Computed values

Sr2Cu2In in Immm / r2SCAN+rVV10, for its lowest face / surface formation energy per unit area: 0.76 J/m2 / work function Φ: 2.33 eV
LiAuGa in P63/mmc / r2SCAN, for its lowest face / surface formation energy per unit area: 0.63 J/m2 / work function Φ: 3.45 eV
AlV4C3 MAX phase / r2SCAN, for its lowest face / surface formation energy per unit area: 2.14 J/m2 / work function Φ: 4.25 eV
BiVO4 in Pbcn / r2SCAN, for its lowest face / surface formation energy per unit area: 0.34 J/m2 / ionization potential of the surface: 7.70 eV
Hg2Ca in P6/mmm / r2SCAN+rVV10, for its lowest face / surface formation energy per unit area: 0.80 J/m2 / work function Φ: 3.38 eV
NiBa2O4 in I4/mmm / r2SCAN, for its lowest face / surface formation energy per unit area: 0.34 J/m2 / work function Φ: 3.09 eV
K2Fe4O7 in P-31m / r2SCAN+U, for its lowest face / surface formation energy per unit area: 0.79 J/m2 / ionization potential of the surface: 4.19 eV